Crystal	Space group	Theory	Remark	Result
tetragonal Rh-Fe-Sn compound Rh2FeSn	I4/mmm	GGA-PBEsol	-	spin moment of rhodium 0.37 μ_B; spin moment of iron 3.08 μ_B
CsCl-type RhHo	-	RPBE	4f moments left out	spin moment of rhodium 0.00 μ_B
Heusler SnMnRh2	Fm-3m	rVV10	-	spin moment of rhodium 0.00 μ_B; spin moment of manganese 3.70 μ_B
B2 RhY	-	vdW-DF-cx	-	spin moment of rhodium 0.00 μ_B
orthorhombic rhodium silicide Rh2Si	Pnma	r²SCAN	-	spin moment of rhodium 0.00 μ_B